DFT results

PBEsol ΔSCF on r2SCAN geometries gives a Mo–vacancy defect pair (Mo_W–V_S) in 2H-WS2 in P6_3/mmc (2H polytype, at the measured lattice, charge 0, atom: S with 2 W at 2.36 Å and 1 Mo at 2.37 Å, 2.4 Å from the defect) (remark: such values missed their lab check, which had only other elements) a ΔBE(S 2p) vs. defect-free bulk of -0.13 eV. HSE06 ΔSCF on r2SCAN geometries predicts that a S–O defect pair (S_C–O_i) in 4H-SiC in P6_3mc (4H polytype, charge 0, on the C site with 4 Si at 1.89 Å, atom: S with 4 Si at 2.07 to 2.27 Å and 1 O at 2.29 Å, part of the defect) (remark: such values missed their lab check, which had only other elements) has a S 2p core-level binding energy shift relative to substitutional S on the C site in charge state +2 of -1.67 eV. r2SCAN ΔSCF predicts that a S–H defect pair (S_C–H_i) in C in Fd-3m (charge -1, atom: S with 1 H at 1.28 Å and 4 C at 1.71 to 1.86 Å, part of the defect) (remark: such values missed their lab check, which had only other elements; one k-point can split like atoms by about 0.3 eV) has a S 2p core-level binding energy shift relative to substitutional S on the C site in charge state +2 of -7.16 eV, an initial-state term of ΔEB(S 2p) (reference: S on the C site, defect charge +2) of -6.68 eV and a final-state contribution to the S 2p core-level shift relative to S on the C site in charge state +2 of -0.48 eV.